DFT results

reaction MoOCl(NH₂)(g) + e⁻ → MoOCl⁺(g) + NH₂(g) + 2e⁻ by PBE0-D3(BJ)//ωB97X-D3(BJ) (remark: not checked against measurements; a ground state's spin is unsure) => thermochemical threshold at 0 K 11.98 eV
protonolysis channel of the gas-phase WF₆ + CH₃CH(CH₃)OH reaction leading to W(CH₃CH(CH₃)O)F₅ + HF by r2SCAN-D4//ωB97X-D3(BJ) (remark: the same calculation in ωB97M-V missed its lab check on activation energies) => 298 K activation enthalpy for the singlet channel measured from the separated-reactant asymptote 36.9 kJ mol⁻¹
amorphous HfO₂ with 6.7×10¹⁴ OH/cm², tricarbonyl(1,3-cyclohexadiene)ruthenium adsorbed, in-plane cell area 1.19 nm², pressure of the gas 10 Pa by transition-state theory on HSE06-D3(BJ)//r2SCAN+rVV10 (remark: not checked against measurements; one patch of a glass that a learned potential made) => log10 of the equilibrium fractional coverage by the intact molecule at 250 °C, ignoring reactions -2.7
CO on Si-terminated tetragonal MoSi₂(112) in the presence of preadsorbed chlorine (2.4 × 10¹⁴ atoms/cm²), supercell area of 1.65 nm² by r2SCAN+rVV10//rev-vdW-DF2 (remark: the same calculation in rev-vdW-DF2 missed its lab check on clean surfaces) => binding energy to the surface (negative if bound) -1.13 eV
*AlH(CH₃)F → *Al(CH₃)F + *H on the Al/Rh-terminated RhAl(110) facet by r2SCAN+rVV10//rev-vdW-DF2 (remark: the same calculation in rev-vdW-DF2 missed its lab check; the top lies below the separated reactants or products) => activation barrier relative to the adsorbed reactant 0.05 eV, transition-state energy relative to the gas-phase reactant -3.05 eV
underdense amorphous InGaZnO₄ of density 5.53 g/cm³, O atom (bonded to 2 In and 1 Ga; 3.26 Å from the defect) at interstitial H (charge -1; as a hydroxyl; nearest metals In at 2.6 Å, In at 2.7 Å, In at 2.9 Å, Ga at 3.1 Å and In at 3.3 Å) by HSE06 on r2SCAN geometries (remark: such values missed their lab check; a learned potential made the glass; metals trap two of the electrons, and in HSE06 such forms are almost never as stable as charge +1; the sign means little, as η is near 1) => ¹⁷O quadrupole coupling C_Q (eQV_zz/h) 4.46 MHz
aqueous cleavage of the Si-Si bond of SiH-Si at a corner of a ten-atom cage cut from silicon and capped with H, as on a (111) face (a cluster model of silicon) by water, 3 additional explicit water molecules, pure water, associative mechanism by r2SCAN-D4/SMD//B3LYP-D4 (remark: this method missed its lab check) => Gibbs energy change ΔG for forming the prereaction complex from the separated reactants at 25 °C 21.4 kJ mol⁻¹, free-energy difference at 25 °C (first intermediate, an adduct, minus separated reactants) 106.6 kJ mol⁻¹, Gibbs free energy of TS2 (Si–Si bond cleavage) relative to the separated reactants at 25 °C 127.1 kJ mol⁻¹, Gibbs free energy change at 25 °C from the separated reactants to the second intermediate, with the bond broken and a new group bonded to the central atom 123.1 kJ mol⁻¹, ΔG(separated reactants → product complex) at 25 °C -14.3 kJ mol⁻¹
V₃Si as a non-crystalline solid, melt-quench model, fixed atomic positions by LDA + Kubo-Greenwood on PBEsol geometries (remark: the same calculation in r2SCAN missed its lab check on glasses; a learned potential made the glass) => residual electrical resistivity ρ_res 152 μΩ-cm
step from cyclo[C(C(CH)(CH₃))CHCHC(CH₃)CHCH]* and O* (initial state) to cyclo[C(C(C)(CH₃))CHCHC(CH₃)CHCH]* and OH* (final state) on the Ru(0001) facet by harmonic transition-state theory on RPBE//rev-vdW-DF2 => common logarithm of the rate constant of the forward reaction in s⁻¹ per site, at 200 °C and unit coverages -1.2, common logarithm of the rate constant of the forward reaction in s⁻¹ per site, at 300 °C and unit coverages 1.4, common logarithm of the rate constant of the forward reaction in s⁻¹ per site, at 400 °C and unit coverages 3.2, log₁₀(k_−1/s⁻¹), reverse step, per site with θ = 1 for each reacting adsorbate, T = 300 °C 4.7
tin cluster (n = 4) on a monolayer WSe₂ support, lowest-energy flat-lying configuration by r2SCAN+rVV10 (remark: the flat form isn't level) => minimum intra-cluster Sn-Sn bond length 2.81 Å, shortest distance to a surface Se atom 2.96 Å, total Bader charge of the cluster 0.14 e, Hirshfeld-partitioned net spin moment on the supported cluster 0.0 μ_B, cluster adhesion energy referenced to the unrelaxed gas-phase cluster in its supported shape (positive means bound) 0.89 eV
amorphous In-Ga-Zn-O (In:Ga:Zn = 2:1:2), O atom (neighbours Ga at 1.84 Å (which has 3 O), In at 2.17 Å (6 O), Zn at 2.19 Å (5 O), In at 2.34 Å (6 O); 3.02 Å from the defect) at an O vacancy (charge +1; the missing O was bonded to 2 Ga and 1 Zn; nearest metals Ga at 1.7 Å, Zn at 2.0 Å, Ga at 2.3 Å, Zn at 3.0 Å and In at 3.1 Å) by HSE06 on r2SCAN geometries (remark: a learned potential made the glass; it may ionize in a larger cell; this form is never the stable one in HSE06) => Ns↑ − Ns↓ in the atom's PAW sphere 0.007 electrons, p-projected spin density integrated over the atomic PAW sphere 0.053 electrons
electron-impact ion-pair formation from gas-phase FeO(OH)₂ yielding FeO(OH)⁺ and OH⁻ by r2SCAN-D4//ωB97X-D3(BJ) (remark: not checked against measurements) => thermochemical threshold at 0 K 10.98 eV
electron-impact fragmentation of HfCl(NH₂)₃ gas into the cation Hf(NH₂)₃⁺ and the atomic anion Cl⁻ by CCSD(T)//ωB97X-D3(BJ) (remark: not checked against measurements) => thermochemical threshold at 0 K 7.80 eV
single Ta atom on free-standing ML h-BN with an B-rich 5-7 tilt grain boundary (B-B bonds, misorientation 21.8°), activated state for permeation through the membrane by r2SCAN+rVV10 => sheet deformation energy 7.62 eV
the reaction cyclo[C(CH2CH3)CH2CHCHCHCH]* → PhEt* + H* on Mo(111), PhEt: ethylbenzene by rev-vdW-DF2 (remark: this method missed its lab check) => activation barrier relative to the adsorbed reactant 0.32 eV
short-circuited TaC(111)/Al₀.₆₇Sc₀.₃₃N(0001)/TaC(111) capacitor with a wurtzite film and Ta-terminated electrodes, thickness 8 cation layers, zigzag-chain ordering of the minority cation, B1-TaC strained to the film's in-plane lattice, single domain, abrupt interfaces, P pointing from the first layer to the last by r2SCAN+rVV10 (remark: not checked against measurements) => DOS at the Fermi level in cation layer 1 0.085 per eV per cation, DOS at the Fermi level in cation layer 2 0.010 per eV per cation, DOS at the Fermi level in cation layer 3 0.0017 per eV per cation, DOS at the Fermi level in cation layer 4 0.00053 per eV per cation, DOS at the Fermi level in cation layer 5 0.0011 per eV per cation, DOS at the Fermi level in cation layer 6 0.0040 per eV per cation
RuAl(110) surface carrying 4.0 adsorbed sulfur atoms per nm², with no adsorbates beforehand, reaction S(g) → S(surface), 1.00 nm² supercell by rev-vdW-DF2//r2SCAN+rVV10 (remark: r2SCAN+rVV10 missed its lab check; r2SCAN+rVV10's magnetism here may be an artefact) => integral reaction energy at this coverage, averaged from zero coverage -5.46 eV
solid Ni(C14H23)2 (C14H23 has SMILES CC(C)c1cc(C(C)C)c(C(C)C)[cH-]1), molecular crystal, space group P-1, Z = 1 in the primitive cell by r2SCAN-D4//rev-vdW-DF2 (remark: the same calculation in rev-vdW-DF2 missed its lab check on differences between like compounds; melting and decomposition are ignored; this method overstates metal-organics' vapor pressures, on average over tenfold) => log10 of the vapor pressure in Pa at 25 °C -3.6, log10 of the vapor pressure in Pa at 175 °C 3.5, log10 of the vapor pressure in Pa at 225 °C 4.9, log10 of the vapor pressure in Pa at 275 °C 6.0, subl. temp. (VP = 1 mmHg) 409 K
amorphous In-Ga-Zn-O (In:Ga:Zn = 1:3:2), Ga atom (with a share of the trapped electrons; neighbours O at 1.87, 1.98 and 1.99 Å; nearest metal Ga at 2.53 Å; 1.4 Å from the defect) at an O vacancy (charge 0; the missing O was bonded to 3 Ga; nearest metals Ga at 1.4 Å, Ga at 1.6 Å, Ga at 3.3 Å, Zn at 3.3 Å and Zn at 3.3 Å) by LAK on r2SCAN geometries (remark: such values missed their lab check; a learned potential made the glass) => nuclear quadrupole coupling constant C_Q of ⁷¹Ga -26.9 MHz, electric field gradient asymmetry parameter 0.45
gas-phase electron-impact dissociative ionization Rh(OAc)₃ + e⁻ → OAc⁺ (rearranged) + Rh(OAc)₂ + 2e⁻ by PBE0-D3(BJ)//ωB97X-D3(BJ) (remark: not checked against measurements) => thermochemical threshold at 0 K 10.73 eV
gaseous NF2Cl, name: chlorodifluoroamine by B2GP-PLYP-D3(BJ)//ωB97X-D3(BJ) (remark: not checked against measurements) => adiabatic ionization energy 11.19 eV, adiabatic electron affinity (AEA) with the anion as a loose complex of fragments 2.36 eV, vertical detachment energy of the anion (weakly bound fragments) 3.64 eV
Cu2O(100) with 5.6 bridging OH per nm² (a model of copper's native oxide), reaction Mo(MeCp)(CO)2(NO) → Mo(CO)2(NO)* + MeCp* (Mo(MeCp)(CO)2(NO) = dicarbonyl(methylcyclopentadienyl)(nitrosyl)molybdenum), 1.43 nm² cell by r2SCAN+rVV10 (remark: not checked against measurements) => reaction energy before product desorption, relative to the separated reactants, with the surface annealed 0.59 eV
thermally activated (plasma-free) ALD of NbSi₂ on NbSi₂(10-12) with Si termination, exposures in the order NbBr₅, SiH₄, H₂, doses: 10 Pa for 2 s then 100 Pa for 10 s then 100 Pa for 10 s, with 5 s purges by a mean-field microkinetic model on r2SCAN+rVV10//rev-vdW-DF2 (worse than guessing on published processes) (remark: this model missed its lab check; some by-products' volatility is assumed; saturation is unsure, as dense layers rebuild the surface; etching; that may be false, as this functional puts deposition too far uphill; the amount may depend on the film's assumed reach) => net Nb atom uptake per ALD cycle at 200 °C -1.4 atoms/nm², net Si atom uptake per ALD cycle at 200 °C -2.9 atoms/nm², net Nb atom uptake per ALD cycle at 300 °C -5.0 atoms/nm², net Si atom uptake per ALD cycle at 300 °C -10 atoms/nm², net Nb atom uptake per ALD cycle at 400 °C -5.0 atoms/nm², net Si atom uptake per ALD cycle at 400 °C -10 atoms/nm²
splitting of chemisorbed SiBr₂I into adsorbed SiBrI and a bromine adatom on Si-terminated C54-type TiSi₂(111) by r2SCAN+rVV10//rev-vdW-DF2 (remark: the same calculation in rev-vdW-DF2 missed its lab check) => activation barrier relative to the adsorbed reactant 0.18 eV
the gas-phase reaction WF5(OEt) → WF5 + OEt by CCSD(T)//PBE0-D3(BJ) (remark: not checked against measurements) => enthalpy of bond dissociation at 298 K 395.5 kJ mol⁻¹
alpha-quartz silicon(IV) oxide (P3₂21), substitutional silver impurity at the silicon site (Ag_Si), charge 0, spin 1/2, about C2 symmetry, nucleus: O with 1 Si at 1.65 Å and 1 Ag at 2.05 Å, with the most spin, mean of 2 alike by r2SCAN on HSE06 geometries (remark: HSE06, which gave the structure, may spread the hole too far) => quadrupolar coupling constant χ of oxygen-17 -10.1 MHz, spin density integrated over the atom's Voronoi cell 0.385 electrons
bare W(100), one impact of a neutral 25 eV He atom, incident along the normal, on a line that passes 0.53 Å from W at the top and 1.73 Å from W 1.5 Å below the top, slab at 0 K by r2SCAN molecular dynamics (remark: one trajectory, not a mean) => maximum depth reached by the incident He (zero at the highest slab atom, positive into the slab) -0.80 Å, projectile–W d_min over the whole run 1.04 Å, maximum E_recoil over all W atoms of the slab 1.23 eV
C at the Ir/TaN coincidence phase boundary, (111) plane of Ir against the N-terminated (0001) plane of WC-type TaN, 1 solute per 1.02 nm², 16:13 surface unit cell match, twist angle 13.9°, TaN strain 2.7% and 2.7% by r2SCAN (remark: not checked against measurements; an idealized interface, with no sites tried inside the TaN; the fracture surfaces are metastable) => E_seg^FS, interstitial solute from bulk Ir to the Ir fracture surface (negative = bound) -2.45 eV
isolated neutral N–Ru atom pair, classical trajectories on the repulsive branch of the lowest potential curve found, at the stated c.m. energy by scalar-relativistic CCSD(T) (remark: not checked against measurements) => transport cross section at 100 eV 2.35 Å², transport cross section at 300 eV 1.49 Å², transport cross section at 1000 eV 0.753 Å², transport cross section at 3000 eV 0.336 Å²
Hf–O bond cleavage by F⁻ in the hafnium silicate cluster model HfF₃-OSi(OH)₃ in aqueous solution, microsolvated by 3 extra waters, 1 mol/L etchant, metal binds the entering ligand first by ωB97M-V/C-PCM//B3LYP-D4 (remark: this method missed its lab check; the change with temperature is unreliable; rough, as its top isn't a saddle; the metal has fewer neighbors than in many solids, so may react far more easily than its film; the metal may hold too few waters; ωB97M-V's barriers on metals are below measured ones; forms with a further bridge, which can be much lower, were left out) => log10 of the Eyring rate constant per bond (s⁻¹) at 80 °C and 1 M etchant 0.9
GaAs (gallium monoarsenide), substitutional zirconium impurity at the gallium site (Zr_Ga) by r2SCAN => no. of unpaired electrons for defect charge +1 0.0, no. of unpaired electrons for defect charge 0 1, Zr site-projected magnetic moment inside the PAW augmentation sphere, defect charge 0 0.56 μ_B
Si (Fd-3m), interstitial B at the perfect screw dislocation, Burgers vector 1/2⟨110⟩, line along ⟨110⟩, core structure: glide set, reconstructed with a double period, one defect per 15.4 Å of line by r2SCAN => nearest-neighbor distance of B at the dislocation core, charge state -1 1.97 Å, Löwdin charge on B at the dislocation core in charge state -1 -0.86 e, distance from the dislocation core center to the most stable site, q = -1 1.1 Å, excess Voronoi volume of its most stable site in the clean dislocation core, for charge state -1 3.2 %